Computed values

crystal; space group; method; heat of formation [eV atom⁻¹]
Fe1 Ni7; Cmmm; PBEsol; -0.03